Task: estimate the ωB97M-V/C-PCM//B3LYP-D4 with no outer waters result for the aqueous equilibrium [Ce(H2O)8]³⁺ + C4H5NO4²⁻ ⇌ [Ce(C4H5NO4)(H2O)6]⁺ + 2 H2O (ligand, in any protonation state: L-aspartate) (remark: the same calculation in ωB97M-V/SMD missed its lab check).
Answer: log10 of the binding constant at 25 °C 32.0